amorphous In-Ga-Zn oxide (In:Ga:Zn = 2:1:3), O atom (bonded to 1 In, 1 Ga and 2 Zn; 3.31 Å from the defect) at interstitial H (charge -1; as H on metal; nearest metals In at 1.7 Å, Ga at 2.6 Å, Zn at 2.7 Å, Ga at 2.8 Å and Zn at 3.1 Å) / HSE06 on r²SCAN geometries (remark: such values missed their lab check; a learned potential made the glass; usually not the lowest form at this charge; includes a lasting rearrangement of the glass) / ¹⁷O QCC (C_Q) -1.02 MHz
amorphous mixed oxide of indium, gallium and zinc in the atomic proportions 1:2:1, O atom (bonded to 1 In, 1 Ga and 2 Zn at 1.87 to 2.36 Å), sample 2, generated by quenching, no defect introduced / HSE06 on r²SCAN geometries (remark: such values missed their lab check; a learned potential made the glass) / ¹⁷O QCC (C_Q) -2.60 MHz
In-Zn-O in the amorphous phase (In:Zn at. ratio 5:1), O atom (bonded to 3 In and 1 Zn; 3.56 Å from the defect) at interstitial H (charge +1; as a hydroxyl; nearest metals Zn at 2.2 Å, In at 2.5 Å, In at 2.5 Å, Zn at 2.7 Å and In at 2.8 Å) / DFT-r2SCAN (remark: such values missed their lab check; a learned potential made the glass; the sign means little, as η is near 1) / ¹⁷O QCC (C_Q) 1.44 MHz / electric field gradient asymmetry parameter 0.94
In-Ga-O in the amorphous phase (In:Ga at. ratio 1:1), O atom (bonded to 1 In and 3 Ga; 3.47 Å from the defect) at interstitial H (charge -1; as H on metal; nearest metals Ga at 1.6 Å, In at 1.8 Å, Ga at 3.3 Å, In at 3.3 Å and In at 3.5 Å) / HSE06 on r²SCAN geometries (remark: such values missed their lab check; a learned potential made the glass; usually not the lowest form at this charge; includes a lasting rearrangement of the glass) / ¹⁷O QCC (C_Q) 1.95 MHz
low-density amorphous structure of InGaZnO4 at 5.24 grams per cubic centimetre, O atom (bonded to 1 Ga and 2 Zn; 3.95 Å from the defect) at an O vacancy (charge 0; the missing O was bonded to 2 In and 2 Zn; nearest metals In at 1.8 Å, In at 2.2 Å, Zn at 2.5 Å and Zn at 2.6 Å) / HSE06 on r²SCAN geometries (remark: such values missed their lab check; a learned potential made the glass) / ¹⁷O QCC (C_Q) 4.64 MHz
amorphous mixed oxide of indium, gallium and zinc in the atomic proportions 5:1:3, O atom (bonded to 1 Ga and 2 Zn; 1.67 Å from the defect) at interstitial H (charge -1; as a hydroxyl; nearest metals Zn at 2.4 Å, In at 2.6 Å, Zn at 2.6 Å, In at 2.7 Å and Zn at 2.9 Å) / DFT-r2SCAN (remark: such values missed their lab check; a learned potential made the glass; it may ionize in a larger cell; metals trap two of the electrons, and in HSE06 such forms are almost never as stable as charge +1; includes a lasting rearrangement of the glass) / ¹⁷O QCC (C_Q) 3.82 MHz / electric field gradient asymmetry parameter 0.54
amorphous In-Zn oxide (In:Zn = 1:3), O atom (bonded to 1 In and 3 Zn; 3.89 Å from the defect) at an O vacancy (charge 0; the missing O was bonded to 1 In and 3 Zn; nearest metals Zn at 1.7 Å, In at 1.9 Å, Zn at 1.9 Å, Zn at 2.2 Å and Zn at 3.0 Å) / HSE06 on r²SCAN geometries (remark: such values missed their lab check; a learned potential made the glass; it may ionize in a larger cell) / ¹⁷O QCC (C_Q) 2.73 MHz
amorphous mixed oxide of indium, gallium and zinc in the atomic proportions 2:1:1, O atom (neighbours Zn at 1.92 Å (which has 3 O), In at 2.10 Å (5 O), In at 2.12 Å (6 O); 2.68 Å from the defect) at interstitial H (charge -1; as H on metal; nearest metals Zn at 1.7 Å, Zn at 1.7 Å, In at 2.5 Å, Ga at 3.0 Å and Zn at 3.2 Å) / LAK on r²SCAN geometries (remark: such values missed their lab check; a learned potential made the glass; usually not the lowest form at this charge) / ¹⁷O QCC (C_Q) 4.43 MHz / electric field gradient asymmetry parameter 0.45
amorphous mixed oxide of indium, gallium and zinc in the atomic proportions 1:1:2, O atom (bonded to 1 In, 1 Ga and 2 Zn; 2.82 Å from the defect) at an O vacancy holding two H (charge 0; as two H on metals; the missing O was bonded to 2 In and 2 Zn; nearest metals Zn at 1.8 Å, In at 2.2 Å, In at 2.4 Å, Zn at 3.0 Å and Ga at 3.4 Å) / HSE06 on r²SCAN geometries (remark: such values missed their lab check; a learned potential made the glass) / ¹⁷O QCC (C_Q) -3.24 MHz
amorphous mixed oxide of indium, gallium and zinc in the atomic proportions 4:2:3, O atom (bonded to 1 In, 1 Ga and 2 Zn at 1.85 to 2.33 Å), sample 3, generated by quenching, no defect introduced / HSE06 on r²SCAN geometries (remark: such values missed their lab check; a learned potential made the glass) / ¹⁷O QCC (C_Q) 2.14 MHz
amorphous In-Ga-Zn oxide (In:Ga:Zn = 2:1:2), O atom (bonded to 3 In; 3.73 Å from the defect) at interstitial H (charge -1; as a hydroxyl; nearest metals In at 2.6 Å, In at 2.6 Å, Zn at 2.7 Å, Zn at 2.8 Å and Zn at 3.0 Å) / LAK on r²SCAN geometries (remark: such values missed their lab check; a learned potential made the glass; it may ionize in a larger cell; metals trap two of the electrons, and in HSE06 such forms are almost never as stable as charge +1; includes a lasting rearrangement of the glass) / ¹⁷O QCC (C_Q) 5.63 MHz
amorphous mixed oxide of indium, gallium and zinc in the atomic proportions 1:1:4, O atom (bonded to 1 Ga and 3 Zn at 1.83 to 2.12 Å), sample 2, generated by quenching, no defect introduced / HSE06 on r²SCAN geometries (remark: such values missed their lab check; a learned potential made the glass) / ¹⁷O QCC (C_Q) -3.29 MHz
amorphous mixed oxide of indium, gallium and zinc in the atomic proportions 2:2:1, O atom (bonded to 1 In and 2 Ga; 1.69 Å from the defect) at interstitial H (charge +1; as a hydroxyl; nearest metals Ga at 2.3 Å, Ga at 2.5 Å, Ga at 2.5 Å, In at 2.6 Å and Zn at 3.0 Å) / LAK on r²SCAN geometries (remark: such values missed their lab check; a learned potential made the glass) / ¹⁷O QCC (C_Q) 3.88 MHz
In-Zn-O in the amorphous phase (In:Zn at. ratio 1:1), O atom (bonded to 2 In and 2 Zn; 2.83 Å from the defect) at an O vacancy holding one H (charge +1; as H on metal; the missing O was bonded to 3 In and 1 Zn; nearest metals In at 2.0 Å, In at 2.3 Å, In at 2.5 Å, Zn at 2.6 Å and Zn at 2.6 Å) / HSE06 on r²SCAN geometries (remark: such values missed their lab check; a learned potential made the glass) / ¹⁷O QCC (C_Q) -2.47 MHz
Ga-Zn-O in the amorphous phase (Ga:Zn at. ratio 2:1), O atom (bonded to 2 Ga and 1 Zn at 1.80 to 2.03 Å), sample 2, generated by quenching, no defect introduced / HSE06 on r²SCAN geometries (remark: such values missed their lab check; a learned potential made the glass) / ¹⁷O QCC (C_Q) 3.96 MHz
amorphous Ga2O3, O atom (bonded to 3 Ga; 3.91 Å from the defect) at an O vacancy (charge 0; the missing O was bonded to 3 Ga; nearest metals Ga at 1.3 Å, Ga at 1.7 Å, Ga at 2.4 Å, Ga at 3.3 Å and Ga at 3.7 Å) / HSE06 on r²SCAN geometries (remark: such values missed their lab check; a learned potential made the glass) / ¹⁷O QCC (C_Q) 7.25 MHz